First-principles data

[r²SCAN+U] Na₂NiSi₄O₁₀ [No. 2]: conduction-band density-of-states effective mass = 2.6 m₀, Nc at 300 K = 1e+20 cm⁻³, energy separation to the next conduction band of the same spin = 0.30 eV, E_CBM(opposite spin) − E_CBM = 0.62 eV, hole effective mass = 26 m₀, mdh* = 10 m₀
[r²SCAN+rVV10] C₁₉H₁₃ClN₂ [No. 2]: conduction-band density-of-states effective mass = 2.7 m₀, Nc at 300 K = 1.1e+20 cm⁻³, splitting between the lowest and second-lowest conduction bands = 0.07 eV, hole effective mass = 16 m₀, mdh* = 8.2 m₀, effective density of states in the valence band at 300 K = 5.9e+20 cm⁻³
[r2SCAN] SrSiP₂ [No. 122]: conduction-band density-of-states effective mass = 0.59 m₀, Nc at 300 K = 1.1e+19 cm⁻³, splitting between the lowest and second-lowest conduction bands = 1.22 eV, hole effective mass = 0.47 m₀, mdh* = 0.48 m₀, effective density of states in the valence band at 300 K = 8.3e+18 cm⁻³
[r²SCAN+rVV10] K₃Dy₃PaS₈ [No. 166]: conduction-band density-of-states effective mass = 0.78 m₀, Nc at 300 K = 1.7e+19 cm⁻³, energy separation to the next conduction band of the same spin = 0.13 eV, mdh* = 16 m₀, effective density of states in the valence band at 300 K = 1.7e+21 cm⁻³, splitting between the top valence band and the next same-spin band = 2.26 eV